Simulation summary

Crystal; Symmetry; Functional; Compression modulus [GPa]
AlNiO7Sm3; P6_3; r2SCAN; 130
CuGe4P2PdS2Zr4; P-4m2; r2SCAN; 137
In2Te8Zr5; C2/m; r²SCAN+rVV10; 47
Ga3Si5Te8Zr8; P-4m2; r2SCAN; 41
CsRbLaPd5As2; Cmcm; r2SCAN; 36
LaPt3; Pm-3m; r2SCAN; 156
FrRu2P2; I4/mmm; r2SCAN; 59
Pt2Sc2O7; C2/c; r2SCAN; 150
Ca4Mg4O24Pb4TeW3; P1; r²SCAN+rVV10; 147
Li2LuN3Si; C2/m; r2SCAN; 91
CdGaPS; R3m; r²SCAN+rVV10; 75
AcB4C2La; R-3m; r2SCAN; 135
OsSc2; I4/mcm; r2SCAN; 111
Al5Ir8Li3Sn3Ta6W2; R3m; r2SCAN; 200
C6Hf6Sn4Ta3; P-3m1; PBEsol; 159
InRh12Sb10Se13; P3; r²SCAN+rVV10; 127
AlLa3Te6; Cmc2_1; r2SCAN; 38
In5Pt3; R-3m; r2SCAN; 116
HfN2Sn; R3m; r2SCAN; 52
Ti12NiAl6Si17; Amm2; PBEsol; 136
Al2FeLi3O6; Pna2_1; r²SCAN+U; 95
B5Hf2PbZr; P-6m2; PBEsol; 139
Cd9Hg9S16Te4Zn2; P-4; r²SCAN+rVV10; 58
S3Sc2; Fddd; r2SCAN; 62